Compound & Space group & System & Functional & Remark & Result \\
\hline
TaWSi4 & Cmmm & - & PBE & - & near-Fermi-level density of states (DOS, window half-width ≈ 0.2 eV) 0.229 states/eV per atom \\
TaZrS4 & P2/m & sheet, 2 layers & PBE+D3(BJ) & - & near-Fermi-level density of states (DOS, window half-width ≈ 0.2 eV) 0.368 states/eV per atom \\
TcO$_2$ (010) surface & P2$_1$/c & d$_{slab}$ = 7.1 Å & PBEsol & - & near-Fermi-level density of states (DOS, window half-width ≈ 0.2 eV) 0.591 states/eV per atom \\
ordered RhSi$_{0.5}$Ge$_{0.5}$ (010) surface & Pmc2$_1$ & d$_{slab}$ = 19.3 Å & PBEsol & - & near-Fermi-level density of states (DOS, window half-width ≈ 0.2 eV) 0.349 states/eV per atom \\
CoNiGeSi & Pmc21 & (010) surface, 11.6 Å film & PBEsol & - & near-Fermi-level density of states (DOS, window half-width ≈ 0.2 eV) 0.359 states/eV per atom \\
Ta$_2$HfC$_3$ (001) surface & Immm & d$_{slab}$ = 9.6 Å & PBEsol & - & near-Fermi-level density of states (DOS, window half-width ≈ 0.2 eV) 0.359 states/eV per atom \\
rutile WO$_2$ (001) surface & P4$_2$/mnm & d$_{slab}$ = 6.7 Å & PBE & - & near-Fermi-level density of states (DOS, window half-width ≈ 0.2 eV) 0.164 states/eV per atom \\
NiPtGe$_2$ (010) surface & Pmc2$_1$ & d$_{slab}$ = 17.9 Å & PBE & - & near-Fermi-level density of states (DOS, window half-width ≈ 0.2 eV) 0.452 states/eV per atom \\
WC-type VN (11$\bar{2}$0) surface & - & d$_{slab}$ = 6.8 Å & PBEsol & - & near-Fermi-level density of states (DOS, window half-width ≈ 0.2 eV) 0.666 states/eV per atom \\
ordered Zr$_{0.5}$Ti$_{0.5}$N (11$\bar{2}$0) surface & P$\bar{6}$m2 & d$_{slab}$ = 7.7 Å & PBEsol & - & near-Fermi-level density of states (DOS, window half-width ≈ 0.2 eV) 0.570 states/eV per atom \\
Ga$_8$ZnPt & - & (010)-oriented film, thickness: approx. 12 Å, indexing: ordered cell, substitution: Si for outermost Ga & PW91 & - & near-Fermi-level density of states (DOS, window half-width ≈ 0.2 eV) 0.386 states/eV per atom \\
bcc W (110) surface & - & d$_{slab}$ = 4.5 Å & PBE & - & near-Fermi-level density of states (DOS, window half-width ≈ 0.2 eV) 0.978 states/eV per atom \\
MoP & P-6m2 & (11-20) surface, 8.0 Å film & PBE & - & near-Fermi-level density of states (DOS, window half-width ≈ 0.2 eV) 0.927 states/eV per atom \\
Hf4N3 & R3m & (11-20) surface, 4.8 Å film & r²SCAN & - & near-Fermi-level density of states (DOS, window half-width ≈ 0.2 eV) 0.615 states/eV per atom \\
HfCu$_2$P$_2$ (0001) surface & P$\bar{3}$m1 & d$_{slab}$ = 12.1 Å & PBE & - & near-Fermi-level density of states (DOS, window half-width ≈ 0.2 eV) 0.166 states/eV per atom \\
Ni2TlSe2 & I4/mmm & - & PBEsol & - & near-Fermi-level density of states (DOS, window half-width ≈ 0.2 eV) 0.923 states/eV per atom \\
NiTiSi$_4$ (11$\bar{2}$0) surface & R$\bar{3}$m & d$_{slab}$ = 5.5 Å & RPBE & - & near-Fermi-level density of states (DOS, window half-width ≈ 0.2 eV) 0.585 states/eV per atom \\
Fe2CoNi & Imm2 & (100) surface, 7.4 Å film & PBE & - & near-Fermi-level density of states (DOS, window half-width ≈ 0.2 eV) 0.910 states/eV per atom; spin polarization ratio near the Fermi energy -71.00 %; maximum spin magnetic moment on a single atom 2.893 μB \\
bcc Fe (110) surface & - & d$_{slab}$ = 5.9 Å & LDA & - & near-Fermi-level density of states (DOS, window half-width ≈ 0.2 eV) 1.183 states/eV per atom; spin polarization ratio near the Fermi energy -18.71 %; maximum spin magnetic moment on a single atom 2.594 μB \\
Al$_2$GaCu$_2$ (11$\bar{2}$0) surface & P3m1 & d$_{slab}$ = 8.2 Å & rev-vdW-DF2 & doubtful & near-Fermi-level density of states (DOS, window half-width ≈ 0.2 eV) 0.266 states/eV per atom \\
CdI2-type FeBr2 & P-3m1 & sheet, 5 layers & rev-vdW-DF2 & - & near-Fermi-level density of states (DOS, window half-width ≈ 0.2 eV) 0.939 states/eV per atom; spin polarization ratio near the Fermi energy -100 %; maximum spin magnetic moment on a single atom 3.452 μB \\
TaN & - & (10$\bar{1}$0)-oriented film, ~7 Å thick, outermost Ta replaced by Ru & LDA & - & near-Fermi-level density of states (DOS, window half-width ≈ 0.2 eV) 0.422 states/eV per atom \\
Pb2Si & Imm2 & (010) surface, 6.9 Å film & MS2 & doubtful: the cells may differ in a second way, such as a distortion that only some of them made, so their differences needn't come from the stated change & near-Fermi-level density of states (DOS, window half-width ≈ 0.2 eV) 0.354 states/eV per atom \\
CdSnTe$_2$ & R$\bar{3}$m & - & WC & - & near-Fermi-level density of states (DOS, window half-width ≈ 0.2 eV) 0.261 states/eV per atom; mean magnitude of the group velocity on the Fermi surface 6.595 10⁵ m/s \\
Ti$_8$CN$_3$ (100) surface & Cmmm & d$_{slab}$ = 10.4 Å & LDA & - & near-Fermi-level density of states (DOS, window half-width ≈ 0.2 eV) 0.855 states/eV per atom \\
hcp Ag & P6$_3$/mmc & - & PBEsol & - & near-Fermi-level density of states (DOS, window half-width ≈ 0.2 eV) 0.288 states/eV per atom; mean magnitude of the group velocity on the Fermi surface 13.00 10⁵ m/s \\
Sn4As3 & R-3m & (10-11) surface, 10.7 Å film & PBE & doubtful & near-Fermi-level density of states (DOS, window half-width ≈ 0.2 eV) 0.364 states/eV per atom \\
Ni$_2$Fe$_3$ (0001) surface & R$\bar{3}$m & d$_{slab}$ = 4.0 Å & vdW-DF2 & - & near-Fermi-level density of states (DOS, window half-width ≈ 0.2 eV) 1.125 states/eV per atom; spin polarization ratio near the Fermi energy -69.95 %; maximum spin magnetic moment on a single atom 2.726 μB \\
CsCl-type AlFe (110) surface & - & d$_{slab}$ = 10.2 Å & PBE & - & near-Fermi-level density of states (DOS, window half-width ≈ 0.2 eV) 1.020 states/eV per atom; spin polarization ratio near the Fermi energy -53.84 %; maximum spin magnetic moment on a single atom 1.966 μB \\
AuCuSn2 & Imm2 & - & PBE & - & near-Fermi-level density of states (DOS, window half-width ≈ 0.2 eV) 0.339 states/eV per atom \\
face-centered cubic Zr (001) surface & - & d$_{slab}$ = 11.2 Å & r²SCAN & - & near-Fermi-level density of states (DOS, window half-width ≈ 0.2 eV) 1.738 states/eV per atom \\
zinc-blende BiGa & - & - & vdW-DF-cx & - & near-Fermi-level density of states (DOS, window half-width ≈ 0.2 eV) 0.103 states/eV per atom \\